CeBa3Te7 (Imm2); r²SCAN+rVV10; volume: 37.8 Å³ per atom